DFT results

1. C in place of Ge at the interface of NiGe(212) on Ge(001), 1.55×10¹⁴ per cm²: r2SCAN (remark: another sort of site lies lower; the contact is strongly strained; a lone dopant may differ; an idealized interface; this method failed its lab check) energy difference ΔE (Ni site in the bulk-like region of NiGe minus main interfacial site) 0.69 eV
2. AlSb(001)–Sc3RuC4 interface: r2SCAN interfacial energy γ 0.16 J/m^2